Simulation summary

With r²SCAN+rVV10//rev-vdW-DF2, we obtain for the reaction SiH4* → SiH3* + H* on Mo(110) precovered with 10.7 Si per nm² (1.12 nm² cell) (remark: the same calculation in rev-vdW-DF2 missed its lab check on clean surfaces' barriers) an activation energy (E_a) relative to the adsorbed reactant state of 0.22 eV, an activation barrier for the back reaction starting from separately adsorbed products of 1.47 eV and an apparent activation energy relative to the gas-phase reactant of -0.04 eV.